Computed values

compound  space group  system  method  remark  result
trigonal HfZrTiN3  P3m1  (0001) in-plane biaxial strain of -1.6%  r²SCAN  -  a 3.108 Å; length of lattice vector c 15.57 Å; density ρ 9.169 g/cm³; mean nearest-neighbor separation 2.197 Å; shortest N–neighbor distance in the first coordination shell 2.137 Å; longest center-to-vertex distance in the N coordination polyhedron 2.296 Å
monoclinic TiGeSiO6  P2  ε_[001] = -1.2%, uniaxial  mBJ  doubtful  harmonic average of the effective mass of holes over crystal directions 3.323 mₑ
orthorhombic bismuth arsenate  Cmmm  -  GGA-PBEsol  -  bulk modulus K 161 GPa
tetragonal Ti2Mo2CN  I-4m2  pressure: 12 GPa  PET-OMat-S (machine-learned potential)  -  V/N 12.0 A^3/atom